Computed values

[r²SCAN+rVV10] CF2 adsorbed on Co(0001), with a full layer of H in fcc hollows, coverage 1.19 per nm², intact (remark: at best metastable, as a reacted form is lower in r2SCAN+rVV10): net Bader charge on the adsorbate = -0.41 e, work function change on adsorption = 0.29 eV, magnitude of the adsorbate's Hirshfeld spin moment = 0.14 μB
[G0W0@ωB97X-D3(BJ)//ωB97X-D3(BJ)] gaseous PFBr, name: bromofluorophosphorus (remark: not checked against measurements): binding energy of occupied level 13 (counted from the highest, with levels of like energy grouped) = 20.8 eV, binding energy of occupied level 14 (counted from the highest, with levels of like energy grouped) = 25.2 eV, binding energy of occupied level 15 (counted from the highest, with levels of like energy grouped) = 38.3 eV